Formula & Space group & Functional & Remark & Formation energy [eV per atom] \\
\hline
VZrTiN3 & I4mm & GGA-PBE & doubtful: it includes the strain energy of another functional's geometry & -1.42 \\
Sn3STe2 & P-3m1 & revTPSS & - & -0.36 \\